First-principles data

We ran BEEF-vdW on Cd4Zn4Se7Te (P3m1) (remark: doubtful: it includes the strain energy of another functional's geometry) and found that its formation enthalpy is -0.59 eV atom⁻¹.
We ran r2SCAN meta-GGA on In$_{6}$N$_{3}$PAs$_{2}$ (P3m1, no. 156) and found that its formation enthalpy is -0.03 eV atom⁻¹.
We ran MS-B86bl on zirconium titanium cobalt germanide (ZrTi$_{3}$Co$_{2}$Ge$_{2}$) (Pm, no. 6) and found that its formation enthalpy is -0.56 eV atom⁻¹.
When Cd5Zn3Se6Te2 (R3m) is calculated with optPBE-vdW (remark: doubtful: it includes the strain energy of another functional's geometry), the formation enthalpy is -0.55 eV atom⁻¹.